Simulation summary

* LaCuZnGa2 (space group I-4m2), Co-on-Cu substitution (Co_Cu), site fraction 1/5: optB88-vdW (remark: doubtful: it includes the strain energy of another functional's geometry) energy of substitution 0.42 eV
* Nb5Ru6Pt (space group C2/m), Ta-on-Nb substitution (Ta_Nb) (site 3 of 3), site fraction 1/10: PBEsol energy of substitution -0.31 eV
* Hf3S3Se2Te (space group P3m1), Sb-on-Te substitution (Sb_Te), site fraction 1/4: HSE06+D3(BJ) energy of substitution 1.47 eV
* Hg3Zn4Te7 (space group P1), B substituting for Zn (site 2 of 4), 1 in 8: r²SCAN+D3(BJ)-ATM (remark: doubtful) energy of substitution 3.43 eV
* wolframite-type MgMoO4 (space group P2/c), Pd substituting for Mg, 1 in 4: WC (remark: doubtful: it includes the strain energy of another functional's geometry) energy of substitution 6.17 eV
* Rh3S8 (space group R-3), Br-on-S substitution (Br_S) (4-fold site), site fraction 1/24: LDA (remark: doubtful: it includes the strain energy of another functional's geometry) energy of substitution 1.00 eV
* iridium oxide (space group P42/mnm), Pb-on-Ir substitution (Pb_Ir), site fraction 1/8: r2SCAN (remark: doubtful) energy of substitution 0.90 eV
* Ga3Al3PAs5 (space group P1), S substituting for As (site 2 of 5), 1 in 10: PET-OMat-S (machine-learned potential) energy of substitution -0.26 eV
* SbP5 (space group Cm), As-on-P substitution (As_P) (site 2 of 5), site fraction 1/30: r²SCAN+D3(BJ) energy of substitution 0.00 eV
* In4NP2As (space group Pm), Sn-on-As substitution (Sn_As), site fraction 1/4: MACE-MPA-0 (machine-learned potential) energy of substitution 1.23 eV
* NbMoRu6 (space group P4/mmm), W-on-Nb substitution (W_Nb), site fraction 1/4: MS-B86bl (remark: doubtful: it includes the strain energy of another functional's geometry) energy of substitution 0.46 eV
* anti-NiAs-type niobium nitride, B-on-N substitution (B_N), site fraction 1/18: rev-vdW-DF2 (remark: doubtful: it includes the strain energy of another functional's geometry) energy of substitution 2.02 eV
* chalcopyrite copper gallium sulfide (space group I-42d), I-on-S substitution (I_S), site fraction 1/16: r2SCAN energy of substitution 2.74 eV
* Mg2Cd4S3Se3 (space group P2/m), Cl-on-Se substitution (Cl_Se) (next to 2 Cd and 4 Mg), site fraction 1/6: HSE06 (remark: doubtful: it includes the strain energy of another functional's geometry) energy of substitution 0.04 eV
* WMo4Ge10 (space group Fmmm), As substituting for Ge (next to 5 Ge, 2 Mo and 3 W), 1 in 30: r2SCAN energy of substitution 0.23 eV
* ordered Zr0.5Ti0.5Te2 (space group P2/m), Bi-on-Te substitution (Bi_Te) (next to 1 Ti and 2 Zr), site fraction 1/16: r2SCAN (remark: doubtful: it includes the strain energy of another functional's geometry) energy of substitution 1.59 eV